DFT results

1. H-covered Ge(111) with one adatom bound to each topmost Ge, etch step (*Ge)SiH2F + H(g) → *Ge• + SiH3F(g) (H• breaking the last Si-Ge back bond, from the Si side), A_cell = 1.25 nm²: r2SCAN+rVV10 ZPE correction to E_ads (before reaction) 0.02 eV, ZPE correction to the reaction energy (separated reactants → separated products) 0.19 eV
2. Cl-terminated Si(100)-(2×1), one Cl per dimer atom, etch step (*Si)2(*SiCl)GeCl + Cl2(g) → (*Si)2GeCl2 + *SiCl2 (Cl2 breaking the Ge-Si dimer bond; Ge in place of the reacting Si atom), 1.18 nm² slab cell: r2SCAN+rVV10 zero-point energy correction to the pre-reaction adsorption energy 0.01 eV, difference in zero-point vibrational energy between the product and the separated reactants 0.04 eV
3. bare amorphous Al2O3, etch step HCl(g) → Cl (on 1 Al) + H (on 1 O) (HCl splitting its H-Cl bond, starting over Al and O), 1.11 nm² cell: r2SCAN+rVV10 (remark: one patch of a glass that a learned potential made) ZPE correction to E_ads (before reaction) 0.06 eV, zero-point energy difference, product minus isolated reactants 0.14 eV
4. otherwise H-covered Si(001)-2×1, with its top two layers of Ge, reaction B2H6(g) → BH3* + BH3(g) (dissociative adsorption) at the two atoms of one dimer (bare Ge and bare Ge), 2.36 nm² cell: r2SCAN+rVV10 ΔZPE_ads before reaction 0.02 eV, ZPE correction to the reaction energy, separated reactants → separated products -0.20 eV
5. LaF₃(0001), ligand transfer F* + SiCl2(CH3)2 → Cl* + SiFCl(CH3)2, which hands Cl to a top La atom (originally bonded to 9 F), 1.33 nm² slab cell: r2SCAN+rVV10 zero-point energy correction to the pre-reaction adsorption energy 0.02 eV
6. hydroxylated hexagonal La2O3(0001), with 10.0 OH per nm², reaction O-H* + Ta(NtBu)(NEt2)3 → O-Ta(NtBu)(NEt2)2* + HNEt2 (first ligand exchange), 1.20 nm² cell: r2SCAN+rVV10 ΔZPE_ads before reaction 0.01 eV, ZPE correction to the reaction energy, separated reactants → separated products 0.04 eV
7. hydroxylated monoclinic HfO2(001), with 7.6 bridging OH per nm², reaction O-H* + WF6 → O-WF5* + HF (first ligand exchange), A_cell = 1.06 nm²: r2SCAN+rVV10 ZPE correction to E_ads (before reaction) 0.05 eV
8. 0.25 ML O(hcp)/Ru(0001) in the (2×2) phase, reaction WF6 → WF5* + F* (dissociative adsorption), in-plane supercell area 1.01 nm²: r2SCAN+rVV10 ΔZPE_ads before reaction 0.03 eV, zero-point vibrational contribution to the energy of reaction, with the separated reactants as the zero of energy and the product as the final state 0.00 eV
9. clean In₂O₃(111), bixbyite (D5_3) structure, ligand transfer O* + SiF4 → O-SiF3* + F*, which hands F to a top In atom (originally bonded to 5 O), 1.78 nm² slab cell: r2SCAN+rVV10 zero-point energy correction to the pre-reaction adsorption energy 0.03 eV
10. 4H-SiC(0001) with single-bilayer steps and hydrogen passivation everywhere but the reaction site, reaction N2(g) → N2* (addition to dangling bonds; one N atom bonds to each site) at an atom of a step's edge and the lower terrace's nearest (bare C and bare Si), in-plane supercell area 2.62 nm²: r2SCAN+rVV10 (remark: one of the step's bonds has already formed) ΔZPE_ads before reaction 0.09 eV
11. bare zinc-blende ZnS(110), etch step HBr(g) → Br (on 1 Zn) + H (on 1 S) (HBr splitting its H-Br bond, starting over Zn and S), 1.22 nm² slab cell: r2SCAN+rVV10 zero-point energy correction to the pre-reaction adsorption energy 0.03 eV, difference in zero-point vibrational energy between the product and the separated reactants 0.03 eV
12. bare α-MoO3(010), ligand transfer O* + CCl4 → O-CCl3* + Cl*, which hands Cl to a top Mo atom (originally bonded to 6 O), 1.29 nm² cell: r2SCAN+rVV10 (remark: the slab may be too thin) zero-point energy correction to the pre-reaction adsorption energy 0.01 eV, difference in zero-point vibrational energy between the product and the separated reactants 0.05 eV
13. AlN(112̄0) clean surface, reaction Ga(CH3)3(g) → Ga(CH3)2* + CH3* (dissociative adsorption; Ga(CH3)2 goes to the N atom and CH3 to the Al atom) at two bonded surface atoms (bare Al and bare N), in-plane supercell area 1.07 nm²: r2SCAN+rVV10 ΔZPE_ads before reaction 0.09 eV
14. hydroxylated α-cristobalite SiO₂(101) (4.9 OH/nm², single silanols), etch step (*O)2HfF2 + HF(g) → (*O)HfF3 + *OH (HF breaking the Hf-O back bond; once the site has reacted with 1 HF; Hf in place of the reacting Si atom; the site also has a dative bond to *OH), A_cell = 1.63 nm²: r2SCAN+rVV10 ZPE correction to E_ads (before reaction) 0.08 eV, zero-point energy difference, product minus isolated reactants 0.10 eV
15. hydroxylated monoclinic ZrO2(-111), with 2.3 terminal OH, 2.3 bridging OH and 2.3 H2O per nm², etch step *Zr + *OH + HF(g) → *Zr-F + H2O(g) (HF turning OH into H2O), A_cell = 1.33 nm²: r2SCAN+rVV10 ZPE correction to E_ads (before reaction) 0.08 eV, ZPE correction to the reaction energy (separated reactants → separated products) -0.01 eV
16. uncovered amorphous InGaZnO₄ surface, etch step HCl(g) → Cl (on 2 Zn) + H (on 1 O) (HCl splitting its H-Cl bond, starting over Ga and O), 1.16 nm² slab cell: r2SCAN+rVV10 (remark: one patch of a glass that a learned potential made) zero-point energy correction to the pre-reaction adsorption energy 0.03 eV, difference in zero-point vibrational energy between the product and the separated reactants 0.15 eV
17. NiCl₂(101̄4), ligand transfer Cl* + Zn(C2H5)2 → C2H5* + ZnCl(C2H5), which hands C2H5 to a top Ni atom (originally bonded to 5 Cl), 1.44 nm² slab cell: r2SCAN+rVV10 zero-point energy correction to the pre-reaction adsorption energy 0 eV